With HSE06-D3(BJ)//r2SCAN+rVV10, we obtain for HfCl4 adsorbed on a full inhibitor layer of acetic acid (bound by AcOH + NH2* → C2H3O2* + NH3; 4.3 per nm²) on a-Si₃N₄ with 4.3 NH₂/nm² and 4.3 NH/nm² (1.16 nm² cell) (remark: not checked against measurements; one patch of a glass that a learned potential made; the slab has a lower form) a molecular adsorption energy (negative if bound) of -1.82 eV.
With HSE06-D3(BJ)//r2SCAN+rVV10, we obtain for MoCl5 adsorbed on a full inhibitor layer of acetylacetone (enol) (bound by Hacac + OH* → C5H7O2* + H2O; 3.6 per nm²) on amorphous Al2O3 with 7.2 OH per nm² (1.11 nm² cell) (remark: not checked against measurements; one patch of a glass that a learned potential made; the adsorbed precursor is ionized, so this holds only at about one per cell; the slab has a lower form) a molecular adsorption energy (negative if bound) of -0.97 eV.
With rev-vdW-DF2//r2SCAN+rVV10, we obtain for MoO2Cl2 adsorbed on a full inhibitor layer of acetic acid (bound by AcOH + OH* → C2H3O2* + H2O; 5.7 per nm²) on model of the native oxide film on cobalt, wurtzite CoO(0001) with bridging OH at a surface density of 5.7 nm⁻² (1.40 nm² cell) (remark: not checked against measurements; its electronic state is in doubt; this method nearly closes the oxide's gap) a molecular adsorption energy (negative if bound) of -0.37 eV.
Calculations on bis(ethylcyclopentadienyl)ruthenium adsorbed on a full inhibitor layer of iodoethane (bound by EtI → C2H5* + I*; 2.7 per nm²), less one molecule per cell, on clean Cu(111) (1.48 nm² cell) with rev-vdW-DF2//r2SCAN+rVV10 (remark: not checked against measurements) yield a molecular adsorption energy (negative if bound) of -0.93 eV.
With rev-vdW-DF2//r2SCAN+rVV10, we obtain for H2 adsorbed on amorphous SiO₂ substrate (OH coverage 4.1 nm⁻²) on which Mo(CO)₆ has reacted to give surface-bound Mo(CO)₅ and free CO (1.45 nm² cell) (remark: not checked against measurements; one patch of a glass that a learned potential made; the slab has a lower form) a molecular adsorption energy (negative if bound) of -0.12 eV.
With RPBE//r2SCAN+rVV10, we obtain for TiCl4 adsorbed on O-covered TiN(111) (1 ML O in the sites the next N layer would occupy), 1/3 of the O carrying H (0.93 nm² cell) (remark: not checked against measurements) a molecular adsorption energy (negative if bound) of 0.60 eV.
Calculations on tetrakis(dimethylamido)hafnium adsorbed on a full inhibitor layer of aniline (bound by aniline → C6H6N* + ½ H2; 1.9 per nm²), less one molecule per cell, on clean Ru(0001) (1.57 nm² cell) with rev-vdW-DF2//r2SCAN+rVV10 (remark: not checked against measurements) yield a molecular adsorption energy (negative if bound) of -2.32 eV.
With r2SCAN+rVV10, we obtain for Mo(CO)6 adsorbed on a full inhibitor layer of 1-octanethiol (bound by OctSH → C8H17S* + ½ H2; 5.9 per nm²) on clean Mo(110) (1.54 nm² cell) (remark: not checked against measurements) a molecular adsorption energy (negative if bound) of -0.38 eV.
Calculations on HfCl4 adsorbed on a full inhibitor layer of bis(dimethylamino)dimethylsilane (bound by SiMe2(NMe2)2 → SiC4H12N* + C2H6N*; 1.3 per nm²) on clean W(110) (1.48 nm² cell) with optB88-vdW//r2SCAN+rVV10 (remark: not checked against measurements; it binds more strongly between the inhibitors) yield a molecular adsorption energy (negative if bound) of -0.52 eV.
Calculations on butanethiol adsorbed on amorphous HfO₂ slab terminated by 6.7 F per nm² (1.19 nm² cell) with optB88-vdW//r2SCAN+rVV10 (remark: not checked against measurements; includes a rearrangement of the surface; one patch of a glass that a learned potential made; the slab has a lower form) yield a molecular adsorption energy (negative if bound) of -1.40 eV.
Calculations on bis(ethylcyclopentadienyl)ruthenium adsorbed on a full inhibitor layer of (dimethylamino)trimethylsilane (bound by SiMe3(NMe2) → SiC5H14N* + ½ H2; 2.0 per nm²) on clean Co(0001) (1.47 nm² cell) with optB88-vdW//r2SCAN+rVV10 (remark: not checked against measurements) yield a molecular adsorption energy (negative if bound) of -1.10 eV.
Calculations on dimethylbis(methylcyclopentadienyl)hafnium adsorbed on a-TiO₂ with an OH site density of 4.1 sites/nm² (1.46 nm² cell) with rev-vdW-DF2//r2SCAN+rVV10 (remark: not checked against measurements; one patch of a glass that a learned potential made) yield a molecular adsorption energy (negative if bound) of -1.04 eV.
Calculations on bis(ethylcyclopentadienyl)ruthenium adsorbed on a full inhibitor layer of (dimethylamino)trimethylsilane (bound by SiMe3(NMe2) + H* → SiC3H9* + C2H7N; 3.0 per nm²) on hydroxylated m-ZrO₂(1̄11) with 4.5 bridging OH/nm² (1.33 nm² cell) with rev-vdW-DF2//r2SCAN+rVV10 (remark: not checked against measurements) yield a molecular adsorption energy (negative if bound) of -0.51 eV.
Calculations on MoO2Cl2 adsorbed on a full inhibitor layer of ethanol (bound by EtOH → C2H5O* + H*; 5.1 per nm²) on bare C54-TiSi2(001) (1.57 nm² cell) with optB88-vdW//r2SCAN+rVV10 (remark: not checked against measurements; it binds more strongly between the inhibitors; the slab has a lower form) yield a molecular adsorption energy (negative if bound) of -0.68 eV.
Calculations on Mo(CO)6 adsorbed on Si(100)-(2×1) with Cl-Si-Si-Cl surface dimers (one Cl per dimer atom) (1.18 nm² cell) with optB88-vdW//r2SCAN+rVV10 (remark: not checked against measurements) yield a molecular adsorption energy (negative if bound) of -0.42 eV.